| Compound | Symmetry | Method | Bulk modulus B [GPa] |
|---|---|---|---|
| In2AlGaSn8P4 | P-6m2 | PET-MAD-S 1.6 (machine-learned potential) | 50 |